ωB97X-D3(BJ) predicts that the gas-phase protolysis Rh(cod)Cp + HCOOH → Rh(HCOO)(cod) + CpH (cod: 1,5-cyclooctadiene) has a ΔSr(T = 298 K, P = 1 bar) of 4.0 J/(mol K) and a zero-point energy correction to the reaction enthalpy of -3.3 kJ mol⁻¹. ωB97X-D3(BJ) gives the gas-phase abstraction Ni(acac)2 + CH3 → Ni(CH3C(O)CHC(CH2)O)(acac) + CH4 (acac: acetylacetonate) (remark: a ground state's spin is unsure) a ΔSr(T = 298 K, P = 1 bar) of -9.4 J/(mol K) and a zero-point energy correction to the reaction enthalpy of 4.9 kJ mol⁻¹. ωB97X-D3(BJ) gives the gas-phase reaction RuCp2 + SiH(NH2)3 → RuHCp + Si(NH2)3(cyclo[CHCHCHCHCH]) (second reactant: a molecular model of a hydride on nitride; surface modeled: silicon nitride) a ΔSr(T = 298 K, P = 1 bar) of 60.0 J/(mol K) and a zero-point energy correction to the reaction enthalpy of -11.4 kJ mol⁻¹. ωB97X-D3(BJ) gives the gas-phase reaction Ru(dmbd)(CO)2 + SiH3NHSiH3 → RuH(N(SiH3)2)(dmbd)(CO)2 (second reactant: a molecular model of an imide bridge; surface modeled: silicon nitride; dmbd: 2,3-dimethylbutadiene) (remark: the new group bends back onto the metal, which a surface may not allow) a ΔSr(T = 298 K, P = 1 bar) of -204.4 J/(mol K) and a zero-point energy correction to the reaction enthalpy of 0.9 kJ mol⁻¹. ωB97X-D3(BJ) gives the gas-phase reaction MoF6 + cyclo[NHSiH2NHSiH2] → Mo(NHSiH2NHSiH2F)F5 (second reactant: a molecular model of a silazane ring of two Si; surface modeled: silicon nitride) (remark: a structure keeps a stray imaginary mode) a ΔSr(T = 298 K, P = 1 bar) of -133.7 J/(mol K) and a zero-point energy correction to the reaction enthalpy of 7.4 kJ mol⁻¹. ωB97X-D3(BJ) predicts that the gas-phase ligand exchange Rh(hfac)(CO)2 + Al(CH3)3 → Rh(CH3)(CO)2 + Al(hfac)(CH3)2 (hfac: hexafluoroacetylacetonate) has a ΔSr(T = 298 K, P = 1 bar) of 14.5 J/(mol K) and a zero-point energy correction to the reaction enthalpy of 0.7 kJ mol⁻¹. ωB97X-D3(BJ) predicts that the gas-phase reaction Hf(CH3O)3Cp + cyclo[CH2SiH2CH2SiH2] → Hf(CH2SiH2CH2SiH2(cyclo[CHCHCHCHCH]))(CH3O)3 (second reactant: a molecular model of a carbosilane ring of two Si; surface modeled: a low-k organosilicate) has a ΔSr(T = 298 K, P = 1 bar) of -173.6 J/(mol K) and a zero-point energy correction to the reaction enthalpy of 2.8 kJ mol⁻¹. ωB97X-D3(BJ) predicts that the gas-phase reaction Hf(CH3O)(MeCp)2(CH3) + cyclo[CH2SiH2CH2SiH2] → Hf(CH2SiH2CH2SiH2CH3)(CH3O)(MeCp)2 (second reactant: a molecular model of a carbosilane ring of two Si; surface modeled: a low-k organosilicate) has a ΔSr(T = 298 K, P = 1 bar) of -186.0 J/(mol K) and a zero-point energy correction to the reaction enthalpy of 9.6 kJ mol⁻¹. ωB97X-D3(BJ) gives the gas-phase reaction HfCpCl3 + cyclo[OSiH2OSiH2OSiH2] → Hf(OSiH2OSiH2OSiH2(cyclo[CHCHCHCHCH]))Cl3 (second reactant: a molecular model of a siloxane ring of three Si; surface modeled: silica) (remark: the new group bends back onto the metal, which a surface may not allow) a ΔSr(T = 298 K, P = 1 bar) of -173.6 J/(mol K) and a zero-point energy correction to the reaction enthalpy of -0.3 kJ mol⁻¹. ωB97X-D3(BJ) predicts that gas-phase ligand exchange between AlF3 and Al(CH3)3 to form Al(CH3)F2 and Al(CH3)2F has a ΔSr(T = 298 K, P = 1 bar) of 19.6 J/(mol K) and a zero-point energy correction to the reaction enthalpy of 1.5 kJ mol⁻¹. ωB97X-D3(BJ) predicts that the gas-phase abstraction Rh(MeCp)(chd) + H → Rh(cyclo[C(CH2)CHCHCHCH])(chd) + H2 (chd: 1,3-cyclohexadiene) has a ΔSr(T = 298 K, P = 1 bar) of 18.2 J/(mol K) and a zero-point energy correction to the reaction enthalpy of -10.0 kJ mol⁻¹. ωB97X-D3(BJ) gives the oxidative addition reaction RhCl(CO) + CH3CH2I → Rh(C2H5)ClI(CO) in the gas phase a ΔSr(T = 298 K, P = 1 bar) of -171.9 J/(mol K) and a zero-point energy correction to the reaction enthalpy of 4.4 kJ mol⁻¹.